Formula  System  Theory  Remark  Result
non-crystalline In–Ga–Zn oxide with [In]:[Ga]:[Zn] = 1:2:1  O atom (bonded to 1 In, 1 Ga and 1 Zn; to 1 In, 1 Ga and 2 Zn without the defect; 3.92 Å from the defect) at interstitial H (charge -1; as a hydroxyl; nearest metals Zn at 2.3 Å, Zn at 2.4 Å, Ga at 2.6 Å, Zn at 2.8 Å and Ga at 3.1 Å)  LAK on r²SCAN geometries  such values missed their lab check; a learned potential made the glass; metals trap two of the electrons, and in HSE06 such forms are almost never as stable as charge +1  C_Q (e²qQ/h) of ¹⁷O 4.14 MHz
fluorinated monoclinic HfO2(001) surface with 7.6 bridging F atoms per nm²  O atom (bonded to Ru; one of 3 alike) of intact adsorbed RuO4, coverage 0.95 per nm²  HSE06 ΔSCF on r²SCAN+rVV10 geometries  not checked against measurements; one of several forms of this termination; the surface is metastable, as it has a lower form; less sure, as electrons probably drifted into a level that the hole pulls down  O 1s core-electron binding energy shift (ΔCEBE) relative to O bound to Ru in an isolated RuO4 molecule -0.92 eV
amorphous In-Ga-Zn oxide (In:Ga:Zn = 1:3:6)  O atom (of those within 4 Å) whose 1s level changes most at an O vacancy (charge +2)  HSE06 on r²SCAN geometries  such values missed their lab check; a learned potential made the glass; some sites aren't minima in HSE06; most sites include a lasting rearrangement of the glass  mean magnitude of the ¹⁷O quadrupolar coupling constant C_Q over 37 sites 3.63 MHz; smallest absolute ¹⁷O NQCC (C_Q) of 37 oxygen sites 1.57 MHz; ¹⁷O C_Q magnitude (max of 37 sites) 6.48 MHz; site-to-site variation in the absolute ¹⁷O quadrupole coupling constant C_Q (1σ, 37 sites) 1.38 MHz; mean magnitude of the ¹⁷O quadrupolar coupling constant C_Q over the 4 sites coordinated by 2 Ga and 1 Zn 5.28 MHz; mean magnitude of the ¹⁷O quadrupolar coupling constant C_Q over the 3 sites coordinated by 2 Ga and 2 Zn 3.53 MHz
4H-SiC  As-vacancy pair (AsSi–VSi), 4H polytype, charge -3, on the Si site with 4 C at 1.88 to 1.89 Å and the Si site with 4 C at 1.89 to 1.90 Å, atom: C with 2 Si at 1.79 Å and 1 As at 1.82 Å, 1.8 Å from the defect  HSE06 ΔSCF on r²SCAN geometries  such values missed their lab check  carbon 1s core-electron binding energy minus its value at the same site in the defect-free lattice -2.12 eV; ΔE_B(C 1s) relative to the perfect-crystal C site average -2.14 eV